r2SCAN meta-GGA gives a titanium-for-copper substitution (Ti_Cu) in chalcostibite copper antimony disulfide [Pnma] (1/8 substitution) a ΔE_sub of -0.55 eV. DFT (PBEsol) gives an arsenic-for-titanium substitution (As_Ti) in anti-CdI2-type dititanium oxide (1/18 substitution) a ΔE_sub of 1.02 eV. r²SCAN+D3(BJ)-ATM gives a silver-for-palladium substitution (Ag_Pd) (next to 4 Pd and 8 Pt) in Pd₃Pt₄Ir [C2/m] (1/12 substitution) (remark: doubtful: it includes the strain energy of another functional's geometry) a ΔE_sub of 0.13 eV. r²SCAN+rVV10 predicts that Cl substituting for S (site 1 of 3) in K2Sn2S5 [C2/c] (1 in 20) (remark: doubtful: it includes the strain energy of another functional's geometry) has a ΔE_sub of 0.08 eV. DFT (PBEsol) predicts that a molybdenum-for-tungsten substitution (Mo_W) in CrWO₄ [Cmmm] (1/4 substitution) (remark: not the ground state) has a ΔE_sub of 0.22 eV. PET-OMat-S (machine-learned potential) gives Mo substituting for Zr (next to 6 Au and 4 Pt) in Zr2PtAu3 [P4mm] (1 in 8) a ΔE_sub of 3.13 eV. r2SCAN meta-GGA gives a tellurium-for-selenium substitution (Te_Se) in CuSeO₄ (copper selenate) [C2/c] (1/6 substitution) (remark: doubtful) a ΔE_sub of -0.21 eV. r2SCAN meta-GGA predicts that Ag substituting for Pd in Na2PdH4 [I4/mmm] (1 in 4) has a ΔE_sub of 2.54 eV.